ωB97M-V//ωB97X-D3(BJ) gives the gas-phase dissociative ionization e⁻ + TeH(NEt2) → Te(NEt2) + H⁺ + 2 e⁻ (remark: not checked against measurements) a thermochemical threshold at 0 K of 15.94 eV.
r²SCAN-D4//ωB97X-D3(BJ) gives the gas-phase dissociative electron attachment e⁻ + AsMe2(tBu) → AsMe2⁻ + tBu (remark: not checked against measurements) a thermochemical threshold at 0 K of 1.56 eV.
PBE0-D3(BJ)//ωB97X-D3(BJ) predicts that the gas-phase DEA channel WCl5(thf) + e⁻ → WCl5⁻ + THF (thf: tetrahydrofuran) (remark: not checked against measurements) has a thermochemical threshold at 0 K of -2.27 eV.
CCSD(T)//ωB97X-D3(BJ) predicts that the gas-phase dissociative electron attachment e⁻ + AsMe2(NEt2) → AsMe2⁻ + NEt2 (remark: not checked against measurements) has a thermochemical threshold at 0 K of 1.75 eV.